Computed values

crystal, symmetry, case, functional, remark, result
(111) superlattice composed of the perovskites SrTiO3 and LaAlO3, -, "alternating layers 1 and 1 cation planes thick, mechanically free", LDA, not checked against measurements, formation energy relative to 0.5 perovskite SrTiO3 + 0.5 perovskite LaAlO3 30.4 meV per formula unit
gaseous AlHCl2⁻, -, "doublet, anion of: dichlorohydridoaluminium", ωB97X-D3(BJ), -, Al partial atomic charge (Hirshfeld) 0.00 e; H partial atomic charge (Hirshfeld) -0.22 e; Hirshfeld charge q(Cl) per atom -0.39 e; Hirshfeld N_α − N_β for the Al atom 0.78; Hirshfeld N_α − N_β for the H atom 0.08; Hirshfeld spin density on each chlorine atom 0.07
hexagonal gallium mononitride, -, "diffusion of the F_{N}-Vac_{N} complex, path: the lowest for long-range travel within one plane, charge +3", r²SCAN, the pair may not be bound; a rival form or path lies close; not checked against measurements, "migration volume (positive if pressure raises the barrier) 4.7 Å3; slope of migration energy vs. tensile biaxial strain in the (001) plane -97 meV/%; (∂E_m/∂ε)_min over orientations, uniaxial stress along [100], tension positive -52 meV/%; largest (most positive) strain coefficient of the migration energy among orientations, under uniaxial tension along [100] -18 meV/%"
reaction Ti(C6H6)2(g) + 2 SiH3CH3(g) → TiSi2(s) + 7/3 C6H6(g) + 5 H2(g), -, -, rev-vdW-DF2, "this method missed its lab check, putting depositions too far uphill", "electronic energy change of the reaction, ΔE -0.33 eV; thermodynamic driving force as ΔG of reaction at 200 °C, each gas at 1 bar -2.93 eV; thermodynamic driving force as ΔG of reaction at 300 °C, each gas at 1 bar -3.38 eV; thermodynamic driving force as ΔG of reaction at 400 °C, each gas at 1 bar -3.84 eV"
α-cristobalite SiO2(101) with 4.9 Q³ silanols/nm², -, "Y atom (bonded to 15 C, and to O of the surface) of intact adsorbed Y(MeCp)3, at a coverage of 0.61/nm²", PBEsol ΔSCF on r²SCAN+rVV10 geometries, "its lab check passed, but had no case like this; its calibration, in a metal, may not carry over; less sure for a transition metal in a compound", "Y 3d5/2 binding energy (referenced to the vacuum level of the adsorbate-free surface, calibrated to one measured line) 161.84 eV"
the gas-phase ligand exchange MoOF4 + SiH2Cl2 → MoOClF3 + SiH2ClF, -, -, ωB97X-D3(BJ), -, entropy of the singlet transition state relative to the separated reactants at 298 K and 1 bar -166.7 J/(mol K); zero-point energy correction to the activation enthalpy from separated reactants (singlet pathway) 3.1 kJ/mol
amorphous InGaZnO4 (cooled at 3 K/ps), -, "O atom (bonded to 1 In, 2 Ga and 1 Zn; 2.69 Å from the defect) at an O vacancy holding one H (charge +1; as H on metal; the missing O was bonded to 1 In, 1 Ga and 1 Zn; nearest metals In at 1.7 Å, Ga at 2.1 Å, Zn at 2.2 Å, Zn at 2.8 Å and Ga at 3.0 Å)", HSE06 on r²SCAN geometries, such values missed their lab check; a learned potential made the glass, C_Q (e²qQ/h) of ¹⁷O -4.68 MHz
iridium (Ir), "Fm-3m, cubic", "freestanding 0.95 nm thick membrane with (110) surface orientation, made, thickness of 7 atomic planes", PBEsol + non-self-consistent spin-orbit coupling on rescaled r²SCAN geometries, -, N(E_F) 1.48 states/(eV atom)
B19 IrMo, -, -, PBEsol + Boltzmann transport, the same calculation in r2SCAN missed its lab check, "ρ_a(373 K), phonon-limited 12.3 μΩ cm; b-axis phonon-limited resistivity at 373 K 12.7 μΩ cm; electron-phonon resistivity at 373 K along [001] 13.3 μΩ cm; directionally averaged electron-phonon resistivity at 373 K 12.7 μΩ cm"
scandium trialuminide (Al3Sc), "Pm-3m, cubic", "Pd dopant on a Sc site, rich conditions defined by equilibrium with the elemental solids or by vacancy formation energies falling to zero, other intermetallic or compound phases disregarded", PBEsol on r²SCAN geometries, not checked against measurements, dissolution energy of Pd from bulk Pd (Al-rich) -0.65 eV; dissolution energy of Pd from bulk Pd (Sc-rich) 1.24 eV
gas-phase reaction SnCl3(SMe) → SnCl3 + SMe, -, -, a collision-limit estimate on CCSD(T)//PBE0-D3(BJ), not checked against measurements, log10 of an upper bound on the high-pressure rate constant in s⁻¹ at 200 °C -11.4; log10 of an upper bound on the high-pressure rate constant in s⁻¹ at 300 °C -6.1; log10 of an upper bound on the high-pressure rate constant in s⁻¹ at 400 °C -2.5
cleavage of CH2CHCHNC* into CH2CHCH* and CN* on δ-Ni2Si(100) terminated by Ni (axis convention b < a < c), -, -, harmonic transition-state theory on optB88-vdW//rev-vdW-DF2, the same calculation in rev-vdW-DF2 missed its lab check on barriers, base-10 logarithm of the forward reaction rate constant in s⁻¹ at 200 °C 1.6; base-10 logarithm of the forward reaction rate constant in s⁻¹ at 300 °C 3.6; base-10 logarithm of the forward reaction rate constant in s⁻¹ at 400 °C 5.0; base-10 logarithm of the per-site reverse rate constant in s⁻¹ at 300 °C and unit coverages 2.7